DFT results

At the r2SCAN meta-GGA level, a (10-10)-oriented D019 WIr3 surface [#194] (19.0 Å thick) (remark: doubtful) shows a DOS near E_F (about ±0.2 eV) of 0.623 states/eV per atom. At the DFT-LDA level, Si-site As in Sn3Ge8Si [#156] (substitution level 1/4) shows a substitution energy of 0.1 eV. At the HSE06 hybrid DFT level, the (001) surface of TiTa2Nb6 [C2/m] (10.0 Å film) shows a work function φ of 3.9 eV. At the r2SCAN meta-GGA level, As-site Bi (site 2 of 2) in B5P2As2Sb [#160] (substitution level 1/6) shows a substitution energy of 2.5 eV. According to SG4, a (001)-oriented Sr2AlO4 surface [#139] (12.4 Å thick) has a calculated VBM–CBM gap of 0.0 eV. According to HSE06 hybrid DFT, N-site O (next to 1 Al and 3 Ga) in InGa3Al2N6 [#157] (substitution level 1/18) (remark: doubtful: it includes the strain energy of another functional's geometry) has a substitution energy of -0.5 eV. At the r²SCAN+SOC level, Si-site Al (5-fold site) in MgLa2Cu4Si3 [#21] (substitution level 1/9) shows a DOS near E_F (about ±0.4 eV) of 0.456 states/eV per atom. According to HSE06 hybrid DFT, HfZrBi [#107] has a DOS near E_F (about ±0.2 eV) of 0.753 states/eV per atom and an avg. Fermi velocity v_F of 3.042 10⁵ m/s. Experimentally, bulk CdS (P63mc) has a band gap of 2.4 eV (295 K). At the HSEsol level, a (11-20)-oriented cadmium monosulfide surface [#160] (8.2 Å thick) shows a calculated smallest direct gap of 2.648 eV. According to SCAN+rVV10, a neutral Zn interstitial in CdZnSe2 [C2] (36-atom cell, from the pure elements) (remark: doubtful: it includes the strain energy of another functional's geometry) has an E_form of 2.3 eV. At the r2SCAN meta-GGA level, Nb3CrAl2C2 [#156] shows a DOS near E_F (about ±0.4 eV) of 0.442 states/eV per atom. According to HSE03+SOC, a (110) thin film of Mg8La (approx. thickness: 14 Å, orientation: {100} (parent cubic basis), substitution: Ca for outermost Mg) has a calculated VBM–CBM gap of 0.0 eV. According to r2SCAN meta-GGA, a two-dimensional structure of ordered In0.5Al0.375Ga0.125S0.75Se0.25 (remark: doubtful) has an EA of 4.1 eV. According to DFT-LDA, a neutral Sb vacancy defect (site 5 of 5) in InGa5AsSb5 [#156] (36-atom simulation cell) (remark: doubtful) has a cell spin magnetic moment of 0.406 Bohr magnetons and a largest atomic spin magnetic moment of 0.067 Bohr magnetons. According to EAM (force field), Fe7Co2Al3 [#71] has a volume of 12 Å³/atom. At the HSE06 hybrid DFT level, RbPO2H2 [#62] shows a calculated widest gap in the density of states around E_F of 6.699 eV and a calculated HOMO-LUMO gap of 6.699 eV. At the HSE06 hybrid DFT level, a (010)-oriented Rb5H3Cl2 surface [#12] (4.3 Å thick) (remark: doubtful: the cells may differ in a second way, such as a distortion that only some of them made, so their differences needn't come from the stated change) shows a calculated VBM–CBM gap of 3.7 eV. According to DFT (PBEsol), a (010) film of SrLa5Ag6 (about 8 Å thick ({110} on the underlying cubic axes), with Cu for the outermost Ag) has a DOS near E_F (about ±0.2 eV) of 1.096 states/eV per atom. According to GLLB-SC, ordered MgAs1.75P0.25 [#1] has an electron band mass of 0.49 m_e. At the HSE12s level, a neutral In vacancy (site 3 of 3) in In3Ga2N5 [Cm] (30-atom cell) shows a calculated widest gap in the density of states around E_F of 0.248 eV, a calculated HOMO-LUMO gap of 0.248 eV, a cell spin magnetic moment of 3 Bohr magnetons and a largest atomic spin magnetic moment of 0.579 Bohr magnetons. At the DFT-LDA level, a (001)-oriented YZn3 surface [#62] (5.0 Å thick) (remark: doubtful: it includes the strain energy of another functional's geometry) shows a surface energy per unit area of 1.4 J/m². According to PBEsol+DMFT, S-site Cl (site 2 of 3) in Ta2PdS6 [#12] (substitution level 1/18) has a largest paramagnetic-state d-shell local moment at long times of 0.035 Bohr magnetons and a largest instantaneous d-shell magnetic moment of 0.853 Bohr magnetons. According to HISS, CaLaInSn [#216] has a DOS near E_F (about ±0.4 eV) of 0.507 states/eV per atom. According to HISS, a (110)-oriented Sc2ZrPd surface [#123] (9.3 Å thick) has a DOS near E_F (about ±0.2 eV) of 0.698 states/eV per atom. According to r2SCAN meta-GGA, a (010)-oriented Ti3Ir surface [#71] (8.8 Å thick) has an average nearest-neighbor distance ⟨d_NN⟩ of 2.602 angstrom, a slab thickness d between the centres of the outermost atoms of 6.826 angstrom and a closest atom–atom distance of 2.522 angstrom. According to DFT-LDA, a two-dimensional structure of InGe6Te8 [#148] (1L) (remark: doubtful) has a work function φ of 5.3 eV. At the TM level, the (0001) surface of CrCo3 [P63/mmc] (7.8 Å film) (remark: doubtful) shows a work function φ of 5.1 eV. At the r²SCAN+D3(BJ)+SOC level, a neutral Sr vacancy defect (site 2 of 4) in Sr10Bi4O3 [#139] (pure-element reservoirs, 34-atom supercell) (remark: doubtful: it includes the strain energy of another functional's geometry) shows an E_form of -0.7 eV. At the r2SCAN meta-GGA level, FeNi3 [#69] shows a mass per unit volume of 8.883 g/cm³, an average nearest-neighbor distance ⟨d_NN⟩ of 2.472 angstrom and an average bond length from Fe to its 12 closest atoms of 2.484 angstrom. At the r2SCAN meta-GGA level, a neutral Au interstitial in Sr2Pd3AuGa4 [P-4m2] (30-atom cell) shows a maximum atomic displacement in the host lattice of 0.544 angstrom. At the WC level, a (10-10)-oriented Zr3PtPd2Al3 surface [#189] (11.9 Å thick) (remark: doubtful: it includes the strain energy of another functional's geometry) shows a surface energy per unit area of 2.1 J/m². According to DFT (PBEsol), a (010)-oriented ordered Ga0.5Al0.5N surface [#33] (9.4 Å thick) has an ionization potential (IP) of 5.9 eV.